Relaxed structures from a DFT study of the gas-phase ligand exchange In(CH3)F2 + Al(CH3)3 → In(CH3)2F + Al(CH3)2F

They can include metastable forms and fragments. Learned potentials proposed many of the starting structures.

The products' complex (1 Al, 4 C, 2 F, 12 H and 1 In atoms, singlet), relaxed in ωB97X-D3(BJ):
20
pbc="F F F"
In 1.672 -0.445 -0.295
C 2.009 -0.363 -2.375
H 1.458 -1.182 -2.86
H 1.618 0.592 -2.756
H 3.074 -0.446 -2.634
F 0.285 1.238 0.016
F -0.4 -1.184 -0.196
Al -1.271 0.348 0.167
C -1.801 0.332 2.046
H -2.14 1.325 2.388
H -2.63 -0.372 2.234
H -0.965 0.03 2.702
C -2.441 0.81 -1.323
H -1.918 0.751 -2.293
H -3.313 0.135 -1.382
H -2.838 1.836 -1.229
C 2.328 -0.805 1.678
H 3.413 -0.962 1.744
H 1.812 -1.695 2.067
H 2.048 0.058 2.3

The reactants' complex (1 Al, 4 C, 2 F, 12 H and 1 In atoms, singlet), relaxed in ωB97X-D3(BJ):
20
pbc="F F F"
In -0.074 -0.499 -1.967
C -0.726 -1.766 -0.21
H -1.629 -2.102 -0.747
H -1.094 -1.67 0.829
H 0.014 -2.579 -0.206
F -1.606 0.022 -3.061
F 1.308 -1.471 -2.942
Al -0.004 0.169 0.594
C 1.536 -0.364 1.654
H 1.251 -1.031 2.485
H 2.28 -0.903 1.043
H 2.048 0.506 2.099
C -1.607 1.146 1.105
H -2.29 1.265 0.247
H -1.376 2.158 1.478
H -2.173 0.632 1.901
C 0.882 1.34 -1.051
H 0.895 1.97 -0.141
H 1.937 1.169 -1.31
H 0.427 2.008 -1.801
